First-principles data

We ran r2SCAN on rhodium on the zirconium site in monoclinic zirconia (P21/c) (q = -3) (remark: such values missed their lab check, which had only other elements) and found that its initial-state chemical shift of the zirconium 3d binding energy for one atom 2.7 Å from the centre of the defect, referenced to the perfect lattice is -0.71 eV, its initial-state chemical shift of the zirconium 3d binding energy for one atom 3.0 Å from the centre of the defect, referenced to the perfect lattice is -0.59 eV, its initial-state chemical shift of the zirconium 3d binding energy for one atom 3.5 Å from the centre of the defect, referenced to the perfect lattice is -0.49 eV, its initial-state contribution to the Zr 3d XPS binding-energy shift from the pristine crystal, averaged over 2 atoms 3.6 Å from the defect centre is -0.66 eV, its initial-state chemical shift of the zirconium 3d binding energy for one atom 3.8 Å from the centre of the defect, referenced to the perfect lattice is -0.65 eV and its initial-state chemical shift of the zirconium 3d binding energy for one atom 4.1 Å from the centre of the defect, referenced to the perfect lattice is -0.76 eV.